Computed values

formula; space group; system; functional; remark; volume [Å³/atom]
rhombohedral Ge4SSeTe2; R3m; R3m order with 20% unlike pairs; r2SCAN; -; 25.0
rhombohedral CaScS2; R-3m; -; PET-OMAD-S (machine-learned potential); -; 19.2
tetragonal SrCu2O2; I41/amd; -; PET-MAD-S 1.6+D3(BJ) (machine-learned potential); -; 14.3
HfCu4Zn; F-43m; -1.5% uniaxial strain along [110]; PET-OMat-S (machine-learned potential); -; 13.6
rhombohedral MnAl2TiO6; R3; -0.5% biaxial strain in the (0001) plane; SevenNet-l3i5 (machine-learned potential); not the ground state; 9.8
rhombohedral ordered Na0.8Cs0.2H; R-3m; -; r2SCAN; -; 16.8
monoclinic Cu4Ag2PdIn3Sn2; Pm; +3% uniaxial strain along [001]; PET-MAD-S 1.6 (machine-learned potential); -; 19.6
trigonal WTiS2Se2; P3m1; -; r2SCAN+rVV10; -; 20.0